Computed values

Cu2CdGeSe2S2 (100) (space group No. 5)
functional: r2SCAN+rVV10
EA (semi-local DFT): 4.43 eV
depth of the valence band maximum below the vacuum level in semilocal DFT: 4.89 eV

BeSiP2 (space group P-4m2)
functional: r²SCAN
net spin moment: 0.00 μ_B/atom

BiAsO4 (space group No. 11)
functional: HSE06
calculated min. direct gap: 5.03 eV

Ti7Al13 (space group P4/mmm)
functional: r²SCAN
mass density: 3.58 g/cm3
energy relative to the most stable decomposition products: 95 meV/atom
atomisation energy per atom: 4.35 eV atom⁻¹
density of states at the Fermi energy: 0.45 per eV per atom

BaAg3ZnTa3O12 (space group R-3)
functional: r²SCAN
net spin moment: 0.10 μ_B/atom

Ca5Cu2Ga2As4S2 (space group R-3m)
functional: r2SCAN+rVV10
net spin moment: 0.00 μ_B/atom

TiVC2 (10-14) (space group No. 166)
functional: the study of adsorption in HSE06+D4 (starting from r2SCAN's structures)
HSE06+D4 adsorption energy of oxygen: 0.30 eV

CaZr2N3 (space group I4/mmm)
functional: PBEsol
volume: 12.3 Å³ per atom